hybrid DFT (HSE06) predicts that LaRu2GeSi in I4mm (on the lattice of LaCo2GeSi) has a theoretical bandgap energy of 0.00 eV. DFT (r2SCAN) predicts that Sn$_{2}$Si$_{3}$ in No. 160 (remark: doubtful: the gap is so narrow that the bands may be crossed or inverted) has a theoretical bandgap energy of 0.03 eV. DFT (r2SCAN) predicts that Cs$_{4}$Pt$_{2}$S$_{2}$TeSe in No. 8 has a theoretical bandgap energy of 1.31 eV. r2SCAN+SOC gives Ca2Y2AgAuTe6 in Amm2 (-2% biaxial strain in the (001) plane) a theoretical bandgap energy of 0.63 eV.